Na2PtI6 (R-3), +1.5% uniaxial strain along [11-20]
functional: HSEsol
calculated electronic band gap: 1.62 eV

BaPdAlGa (R3m)
functional: HSE06 hybrid DFT
calculated electronic band gap: 0.00 eV

tetragonal HgZnTe2 (P-4m2), under biaxial strain of +3% in the (001) plane
functional: evGW@r2SCAN
calculated electronic band gap: 0.93 eV

rhombohedral Ta2NbMo3 (R-3m)
functional: OFR2
calculated electronic band gap: 0.00 eV

tetragonal Ta2V5 (I4/mmm)
functional: HSE06 hybrid DFT
calculated electronic band gap: 0.00 eV

BaCaMg4Sb2Bi2 (Cm)
functional: r2SCAN+D3(BJ)
calculated electronic band gap: 1.15 eV

rhombohedral Ca2LaTaO6 (R-3), under biaxial strain of +1.6% in the (0001) plane
functional: r2SCAN meta-GGA
calculated electronic band gap: 4.07 eV

tetragonal Sc3Pd2Zn (P4/mmm)
functional: HISS
calculated electronic band gap: 0.00 eV

monoclinic BeAlSiP3 (Cc)
functional: evGW0@r2SCAN
calculated electronic band gap: 2.42 eV

2H-MoTe2 (P6_3/mmc), under an applied pressure of 3 GPa
functional: rev-vdW-DF2
calculated electronic band gap: 0.46 eV
experiment: MoTe2 (P63/mmc): band gap 1.04 eV (unstrained, layered flake in photodetector)

rhombohedral Ga2AlB2P5 (R3m), using the Ga2AlB2As5 cell parameters
functional: HSE06 hybrid DFT
calculated electronic band gap: 1.44 eV

monoclinic KGeF3 (P2_1/m)
functional: r2SCAN meta-GGA
calculated electronic band gap: 4.38 eV

tetragonal Ni2AlGa (P4/mmm), using the Pd2AlGa cell parameters
functional: r2SCAN+rVV10
calculated electronic band gap: 0.00 eV

rhombohedral LaAg2Zn (R-3m)
functional: HSE06 hybrid DFT
calculated electronic band gap: 0.00 eV

tetragonal LaScMo10 (I4/mmm)
functional: DFT (PBEsol)
calculated electronic band gap: 0.00 eV

monoclinic Sr2Ga3Al (Cm)
functional: N12
calculated electronic band gap: 0.00 eV